Simulation summary

crystal, space group, system, functional, result, measured
rhombohedral CdTiO3 (cadmium titanium oxide), No. 161, -, GGA-PBEsol, ρ 6.153 g/cm³; mean nearest-neighbour distance 1.942 Å; lattice constant a 5.346 Å; unit-cell parameter c 13.63 Å; average of the 6 shortest interatomic distances from the Cd site 2.352 Å, "CdTiO3 (perovskite type, Pnma): density = 6.33 g/cm³ (X-ray cell volume)"
orthorhombic ordered PbS0.25Se0.25Te0.5, No. 25, -0.8% biaxial strain in the (010) plane, GFN1-xTB (tight binding), strain-induced change in total energy 3.108 meV per atom; ⟨σ_∥⟩ (tension positive) -2.277 GPa, -
ordered Hf0.5Zr0.5Se2, -, "sheet, -1.2% uniaxial strain in its plane, at right angles to a shortest lattice vector", HSEsol, IP 5.91 eV, -
osbornite (titanium mononitride), -, -, LDA, DOS near E_F (about ±0.2 eV) 0.389 states/eV per atom; ⟨v_F⟩ 7.541 10⁵ m/s, -